Computed values

- WC (#187), structure type WC, [21̄1̄0] tensile test with a constant 2 GPa equal triaxial tensile prestress, otherwise relaxed, stress and strain zeroed after prestressing: r²SCAN shortest interatomic distance d(W–C) at the highest stress for pairs that were neighbours before straining 2.13 Å, length of the longest original W–C bond at the stress maximum 2.39 Å